Computed values

formula	symmetry	case	functional	remark	result
(La + V)-doped rutile TiO2 (16-f.u. cell, Ti sites substituted with 1 La and 1 V)	-	lowest arrangement found, stress-free, space group P1, the ideal rutile cell's axes a ≤ b	PBEsol on r²SCAN+rVV10 geometries	not checked against measurements; the rutile cell is partly reconstructed; the rutile cell can't hold a distortion that may lower it	average Born effective charge of Ti along the a axis 5.83 e; mean Ti BEC along b 5.83 e; site-averaged BEC of Ti along c 7.27 e; average Born effective charge of V along the a axis 5.96 e; mean V BEC along b 6.07 e; site-averaged BEC of V along c 5.46 e
2H-aluminum nitride	-	boron on the aluminum site adjacent to a nitrogen monovacancy, charge 0, spin 1/2, about Cs symmetry, nucleus: N with 1 B at 1.60 Å and 3 Al at 1.90 to 1.94 Å, 1.6 Å from the atom with the most spin	r²SCAN on HSE06 geometries	-	¹⁴N quadrupole coupling constant e²qQ/h 1.37 MHz; Voronoi atomic spin population ρ 0.043 electrons
an N vacancy with added OH near the interface of Si3N4 on the polar faces of GaN	-	1.4 Å into the GaN from interface 1, the Ga face, (0001), of GaN against Si3N4	HISS	one site in one model; a metastable level in HSE06; the passivant doesn't stay bonded at the defect; includes a wider rearrangement of the stack; the same calculation in HSE06 missed its lab check	thermodynamic charge transition level ε(+2/+1) referenced to the GaN valence band maximum 3.38 eV; thermodynamic charge transition level ε(+1/0) referenced to the GaN valence band maximum 1.26 eV
Si(100)-(2×1), with one H on each dimer atom	-	reaction Si-H* + Mn(EtCp)2 → Si-Mn(EtCp)* + EtCpH (ligand exchange on a hydrogen-ended surface), 1.18 nm² cell	r²SCAN+rVV10	not checked against measurements; the gas's spin state is unsure	reactant adsorption energy (negative if bound) -1.03 eV; energy of reaction between isolated reactants and isolated products 0.10 eV
missing O atom near the interface of amorphous La2O3 with amorphous HfO2	-	5.2 Å into the amorphous HfO2 from interface 2, at a site bonded to 3 Hf	HSE06 hybrid DFT	one site in one model; a metastable level; the glass itself may hold the carrier; includes a wider rearrangement of the stack; not converged with the cell's size; a lower structure may be missing; this method missed its lab check	+2/+1 CTL referenced to the VBM of amorphous La2O3 3.87 eV; trap depth below the conduction band of amorphous La2O3, +2/+1 transition 0.85 eV; +2/+1 CTL referenced to the VBM of amorphous HfO2 4.62 eV; trap depth below the conduction band of amorphous HfO2, +2/+1 transition 0.93 eV
clean Rh(111)	-	ordered monolayer of the phosphonic acid C7H9O3P (R-PO(OH)2 → RPO3H* + ½ H2, R = benzyl), 3.22 molecules per nm², 1 per cell	optB88-vdW on rev-vdW-DF2 geometries	not checked against measurements	energy of reaction per attached molecule starting from the unfunctionalised substrate and the gas (negative if downhill) -2.13 eV
α-cristobalite SiO2(101) with 4.9 single silanols per nm²	-	reaction O-SiHCl2* + N2O → O-SiCl2(OH)* + N2 (oxidant's insertion; following O-H* + SiHCl3 → O-SiHCl2* + HCl; the grafted Si is bonded to one O of the surface), 1.63 nm² cell	transition-state theory on r²SCAN+rVV10	not checked against measurements	log10(kf/s⁻¹) at 300 °C starting from the adsorbed pre-reaction complex -4.9; log10(kf/s⁻¹) at 400 °C starting from the adsorbed pre-reaction complex -2.3
a-InGaZnO (In:Ga:Zn = 5:1:3)	-	In atom (bonded to 5 O at 2.07 to 2.29 Å) (the lower in coupling of 2 such), defect-free, quenched sample 6	r²SCAN with semicore states	such values missed their lab check, which had only other elements; a learned potential made the glass	¹¹⁵In NMR quadrupolar coupling parameter C_Q -230 MHz
amorphous HfO2 with 6.7 OH groups/nm²	-	Cl atom (bonded to S; accepting an H bond from O; one of 2 alike) of intact adsorbed SOCl2, coverage 0.84 per nm²	PBEsol ΔSCF on r²SCAN+rVV10 geometries	its lab check passed, but had no case like this; one small patch, and a learned potential made the glass; at best metastable, as a reacted form is lower; less sure, as electrons probably drifted into a level that the hole pulls down	Cl 2p3/2 core ionization energy (relative to the vacuum level of the surface with no adsorbate, calibrated using one experimental peak) 204.38 eV
Zr:MgZnO2 (Pmc2₁) at [Zr] = 6.6×10²⁰ cm⁻³, i.e. 3.12% of the Mg sites	-	ordered alloy, periodic array of neutral dopants, at the undoped r2SCAN lattice, no spin-orbit coupling	LAK on r²SCAN geometries	the same calculation in HSE06 missed its lab check	computed bandgap shift upon doping, measured between the host-like band edges -0.056 eV
a-InGaZnO (In:Ga:Zn = 1:1:2)	-	Zn atom (bonded to 5 O at 1.92 to 2.33 Å), defect-free, quenched sample 8	LAK on r²SCAN geometries	such values missed their lab check; a learned potential made the glass	⁶⁷Zn NMR quadrupolar coupling parameter C_Q 23.3 MHz
SiHI2 adsorbate on the NiSi(111) slab with mixed Ni–Si termination and a pre-existing I adlayer of 5.2 atoms/nm²	-	1.16 nm² cell	rev-vdW-DF2	the layer rearranges into a higher form than its reference, and a lower one may exist; an adsorbed state may be short-lived	d_min(Si–Ni), adsorbate Si to surface Ni 2.24 Å; d_min(I–Si), adsorbate I to surface Si 2.71 Å; longest intra-adsorbate I-Si bond length 2.65 Å; silicon–hydrogen bond length in the adsorbate 1.50 Å
cubic zirconium mononitride	-	platinum on the zirconium site adjacent to a zirconium monovacancy, in the lowest form on its migration path	RPBE	not checked against measurements	relaxation volume 3.5 Å3
zinc-blende GaAs	F-43m	O on As's site next to a vacancy of Ga, net spin 2 μB at charge 0 and 1 μB at charge -1	HISS	the carrier changes its orbital on the way; such barriers missed their lab check, and real ones can be far lower	Marcus barrier for electron capture in charge state 0 1.25 eV; Marcus barrier height for hole trapping at the defect with charge -1 0.02 eV
bare hexagonal La2O3(0001)	-	ordered monolayer of the amine C4H11N (R-NH2 → RNH2*, R = butyl), 4.99 molecules per nm², 2 per cell	optB88-vdW on rev-vdW-DF2 geometries	this kind of calculation missed its lab check; such changes were mostly too negative	change in work function after coating, taken as the vacuum-level step with band bending neglected -1.48 eV
the gas-phase protolysis IrClF5 + HCl → IrCl2F4 + HF	-	-	ωB97X-D3(BJ)	-	reaction entropy ΔSr (298 K, 1 bar) 5.0 J/(mol K); ZPE contribution to the enthalpy of reaction 3.3 kJ mol⁻¹
layered hexagonal (held flat) AlN with Mg on 12.5% of the cation sites and Zr on 12.5% of the cation sites, with the dopants filling adjacent basal planes in turn	-	stress-free, Al36Mg6Zr6N48 cell	r²SCAN+rVV10	not checked against measurements	a-axis lattice parameter 3.415 Å; unit-cell dimension along the c axis 4.210 Å
amorphous oxide of In and Zn in the atomic ratio 1:1	-	In atom (bonded to 6 O; 3.43 Å from the defect) at interstitial H (charge -1; as H on metal; nearest metals Zn at 1.7 Å, Zn at 1.7 Å, Zn at 2.1 Å, In at 3.4 Å and Zn at 3.5 Å)	LAK on r²SCAN geometries	such values missed their lab check, which had only other elements; a learned potential made the glass; usually not the lowest form at this charge; includes a lasting rearrangement of the glass	¹¹⁵In NMR quadrupolar coupling parameter C_Q 230 MHz
amorphous In-Ga oxide (In:Ga = 2:1)	-	In atom (bonded to 5 O; to 6 O without the defect; 3.01 Å from the defect) at interstitial H (charge +1; as a hydroxyl; nearest metals In at 2.3 Å, Ga at 2.4 Å, Ga at 2.7 Å, In at 3.0 Å and In at 3.2 Å)	HSE06 on r²SCAN geometries	such values missed their lab check, which had only other elements; a learned potential made the glass	¹¹⁵In NMR quadrupolar coupling parameter C_Q -212 MHz
rock-salt PbSe	Fm-3m	interstitial Zn	HSE06 hybrid DFT	a further charge may be stable; a lower state may be missing; this method missed its lab check	highest stable defect charge state 2 e; lowest stable charge state 0.00 e
an extra B atom in amorphous Ta36Si14N50	-	relaxed from the largest voids, mean over sites	PBEsol on r²SCAN geometries	the same calculation in r2SCAN missed its lab check; a learned potential made the glass; the glass settled further at some sites; an estimate, as the glass settled further at some sites; single hops understate the barrier to diffusion	E_sol(TS) of the lowest-barrier hop, ref. bulk B 1.21 eV
iridium (Ir)	Fm-3m, No. 225	magnesium atoms randomly occupying iridium lattice sites, 2.9 per 100 lattice sites	DFT (PBEsol)	-	shortest Mg–Mg distance 2.74 Å; closest Mg···Ir contact 2.68 Å; shortest Ir–Ir distance 2.65 Å
Ni(CH2CHCH)Cp adsorbed on Al-terminated NiAl(100)	-	-	rev-vdW-DF2	-	d_min(Ni–Al), adsorbate Ni to surface Al 2.32 Å; d_min(Ni_ads-Ni_surf) 2.76 Å; d_min(C–Al), adsorbate C to surface Al 1.97 Å; longest C-C bond length in the adsorbate 1.57 Å; longest intra-adsorbate Ni-C bond length 2.33 Å
amorphous oxide of In and Zn in the atomic ratio 1:5	-	In atom (bonded to 5 O at 2.13 to 2.23 Å), defect-free, quenched sample 4	LAK on r²SCAN geometries	such values missed their lab check, which had only other elements; a learned potential made the glass; the sign means little, as η is near 1	¹¹⁵In NMR quadrupolar coupling parameter C_Q 127 MHz